{"compound": "ordered Sn0.75Si0.25C", "space_group": "#215", "method": "DFT-r2SCAN", "calculated smallest direct gap [eV]": 2.030}